With HSE06, we obtain for Coᵢ in monoclinic arsenic telluride (remark: a lower state may be missing; this method missed its lab check) a highest stable charge of 2 e and a lowest stable charge of -1 e.

With HSE06, we obtain for Pᵢ in hafnium oxide (HfO₂) (Pca2₁, No. 29) (remark: the guest may have taken a host atom's site) a distance from the P atom to its nearest neighbour, Hf (charge -3) of 2.41 Å.